{"formula": "interstitial H in amorphous In-Ga-Zn oxide (In:Ga:Zn = 2:2:1)", "case": "168-atom sample no. 3, Fermi level at the conduction band minimum, against ½H2", "xc": "HSE06 (relaxed in HSE06)", "remark": "a learned potential made the glass; not checked against measurements", "E_f at the most stable site (q = +1) [eV]": -0.97, "minimum formation energy across sites in the -1 charge state, excluding non-hydride configurations at -1 [eV]": 0.80}
{"formula": "gas-phase reaction Ti(NH2)3(NMe2) → Ti(NH2)2(NMe2) + NH2", "xc": "CCSD(T)//PBE0-D3(BJ)", "remark": "not checked against measurements", "bond dissociation enthalpy at 298 K [kJ mol⁻¹]": 370.8}
{"formula": "P21/c ZrO₂ co-doped with 3.12% Sc on the cation sublattice and 1.56% F on the anion sublattice", "case": "0 GPa, Zr₃₁ScO₆₃F quasirandom supercell, single configuration", "xc": "HSE", "ε_r^S (static, mean)": 19.0, "smallest principal component of the clamped static dielectric tensor": 16.1, "intermediate principal static dielectric constant (strain-clamped)": 19.7, "maximum principal value of the clamped static dielectric tensor (constant strain)": 21.2}
{"formula": "vapor-phase conversion of IrF₆ to Ir(CH₃CH(CH₃)O)F₅ by protonolysis with CH₃CH(CH₃)OH (byproduct HF)", "xc": "PW6B95-D3(BJ)//ωB97X-D3(BJ)", "remark": "the same calculation in ωB97M-V missed its lab check on activation energies; strong spin-orbit coupling is left out", "quartet-path enthalpy barrier at 298 K measured from the separated reactants [kJ mol⁻¹]": 81.0}
{"formula": "bare Mo(110) substrate", "case": "ordered monolayer of the thiol C6H6S (R-SH → RS* + ½ H2, R = phenyl)", "xc": "r2SCAN+rVV10 on rev-vdW-DF2 geometries", "remark": "this kind of calculation missed its lab check", "surface density that minimises the energy per adsorbed molecule (3.58, 4.09 and 4.77 compared) [molecules/nm²]": 3.58}
{"formula": "low-density a-InGaZnO₄ model with ρ = 4.75 g·cm⁻³", "case": "Ga atom (bonded to 4 O; 3.81 Å from the defect) at interstitial H (charge -1; as H on metal; nearest metals Zn at 1.7 Å, In at 2.1 Å, Zn at 2.9 Å, In at 2.9 Å and Ga at 3.3 Å)", "xc": "LAK on r2SCAN geometries", "remark": "such values missed their lab check; a learned potential made the glass; usually not the lowest form at this charge", "gallium-71 quadrupolar coupling C_Q [MHz]": -20.6}
{"formula": "HfO₂ (Pca2₁) doped with Ce at 6.25% of the cation sublattice", "case": "film constrained in plane to the (111) net of the polar phase, biaxially strained by +2%, own lowest-energy orientation, alloy modeled by one Hf₃₀Ce₂O₆₄ SQS", "xc": "r²SCAN", "remark": "not checked against measurements", "relative energy with respect to the ferroelectric Pca2_1 film [meV per formula unit]": 0.0}
{"formula": "amorphous SiO₂ with 4.1 OH per 100 Å² of surface", "case": "reaction [C11H19O2]* + MoCl5 → Cl* + [C11H19O2]MoCl4 at a full inhibitor layer of 2,2,6,6-tetramethyl-3,5-heptanedione (enol) (bound by Hthd + OH* → C11H19O2* + H2O; 1.4 per nm²), 10 Pa gas pressure, 1.45 nm² cell", "xc": "transition-state theory on optB88-vdW//r2SCAN+rVV10", "remark": "not checked against measurements; from a constrained structure, not a true saddle; one patch of a glass that a learned potential made; the final products' energy is unknown; the reference layer relaxed to a lower form; the slab has a lower form; with estimated vibrations", "log10 of the site-normalized net reaction rate in s⁻¹ at 250 °C, with competing channels neglected": -31.9, "log10 of the site-normalized net reaction rate in s⁻¹ at 400 °C, with competing channels neglected": -25.2, "log10 of the site-normalized net reaction rate in s⁻¹ at 550 °C, with competing channels neglected": -20.8}
{"formula": "substitutional F on one Si site 0.6 Å below the Si-terminated C54-TiSi₂(111) surface", "case": "fluorine atom shifts off its nominal site on relaxing, crystal axes a < b < c", "xc": "BEEF-vdW on rescaled rev-vdW-DF2 geometries", "remark": "the same calculation in rev-vdW-DF2 missed its lab check on pure metals; the clean surface is partly reconstructed", "formation energy of substitutional F on the Si site relative to HF(g) − 1/2 H₂(g) and Si(s) [eV]": -0.54, "solute segregation energy (zero at the corresponding site 4.4 Å deep, negative where this site is more stable) [eV]": -2.63}
{"formula": "aqueous GeH(GeH3)(SiH3)-GeH3", "case": "before any attack on the bond shown by the dash", "xc": "ωB97M-V/SMD//B3LYP-D4", "Wiberg bond index (WBI) for the Ge-Ge bond to the departing group": 0.99, "partial charge on the central Ge from IAO population analysis [e]": -0.03, "intrinsic atomic orbital (IAO) charge of the departing germanium [e]": 0.28, "HOMO level [eV]": -9.323, "lowest unoccupied MO energy (orbital may be spatially diffuse) [eV]": 1.135}
{"formula": "CH₃NCH adsorbed at the Ru/Si-terminated (110) face of CsCl-type RuSi", "xc": "rev-vdW-DF2", "shortest C–Ru bond length between adsorbate and surface [Å]": 2.06, "shortest N–Ru bond length between adsorbate and surface [Å]": 2.13, "r_max(C–H), adsorbate-internal bonds [Å]": 1.11, "r_max(C–N), adsorbate-internal bonds [Å]": 1.46}
{"formula": "the gas-phase dissociative ionization e⁻ + AgCl(PH3) → AgCl⁺ + PH3 + 2 e⁻", "xc": "B2GP-PLYP-D3(BJ)//ωB97X-D3(BJ)", "remark": "not checked against measurements", "thermochemical onset at 0 K [eV]": 11.29}
{"formula": "β-Si3N4(0001) with 6.0 NH2 and 6.0 NH per nm²", "case": "band of the Si-N stretch of NH2 bonded to Si (mixed with the motion of the slab's own bonds; 3 modes per cell) at the reacting site before the step N-H* + Hf(NEtMe)4 → N-Hf(NEtMe)3* + HNEtMe, 1.5 nm² cell", "xc": "r2SCAN+rVV10", "remark": "such values missed their lab check in r2SCAN+rVV10", "harmonic frequency ω of the band's lowest-frequency mode [cm-1]": 825, "position of the band's highest-lying mode in the harmonic approximation [cm-1]": 845, "harmonic IR band position for out-of-plane polarization [cm-1]": 845, "harmonic wavenumber for an electric field parallel to the surface [cm-1]": 830}
{"formula": "reaction Ru(CH2CHCHCH2)(PhEt)* → Ru(CH2CHCHCH2)* + PhEt* on Ru(0001) precovered with 10.1 H per nm²", "case": "1.59 nm² cell, PhEt: ethylbenzene", "xc": "rev-vdW-DF2", "remark": "the barrier may be far too high, as the path may not begin at the reactant's lowest pose; the search may have missed a lower arrangement of the layer", "transition-state Ru–C bond length for the bond being broken [Å]": 2.46, "ν_imag of the transition state (magnitude, slab frozen) [cm-1]": 168, "q_ads(TS), net Bader charge [e]": -0.19, "ΔE_ZPE‡ for the forward reaction [eV]": -0.04}
{"formula": "amorphous In-Ga-Zn oxide (In:Ga:Zn = 10:1:1)", "case": "O atom (neighbours In at 2.11 Å (which has 6 O), In at 2.12 Å (4 O), Zn at 2.13 Å (4 O), In at 2.28 Å (3 O); 3.35 Å from the defect) at an O vacancy (charge 0; the missing O was bonded to 3 In; nearest metals In at 1.3 Å, In at 1.9 Å, In at 2.5 Å, In at 3.6 Å and In at 3.6 Å)", "xc": "r2SCAN with a full core hole", "remark": "such values missed their lab check; a learned potential made the glass; includes a lasting rearrangement of the glass", "oxygen K-edge absorption threshold shift ΔE relative to the same atom in the absence of the defect [eV]": 0.23, "ΔE_centroid (O K-edge XAS, relative to the same atom without the defect) [eV]": -0.22}
{"formula": "wurtzite-structure GaN with 25% of its cation sites occupied by La", "case": "no applied stress, one quasirandom Ga₃₆La₁₂N₄₈ supercell, single-domain homogeneous reversal by way of the h-BN-type structure", "xc": "LDA", "remark": "the same calculation in r2SCAN+rVV10 missed its lab check; real films switch at far lower fields", "intrinsic coercive field from the maximum slope of the switching path, forward [MV/cm]": 34.5, "homogeneous-switching coercive field from the path's steepest slope, backward [MV/cm]": 33.6}